First-principles data

Formula & System & Method & Remark & q_stable at E_F = E_VBM of orthorhombic Hf0.5Zr0.5O2 [e] & q_stable at E_F = E_CBM of orthorhombic Hf0.5Zr0.5O2 [e] \\
\hline
O vacancy with added H and F near the interface of orthorhombic Hf0.5Zr0.5O2(100) on amorphous SiO2 & in orthorhombic Hf0.5Zr0.5O2, 0.7 Å from interface 1 & TASK & one site in one model; shallow levels aren't counted; its depth differs with its charge & 2 & -2 \\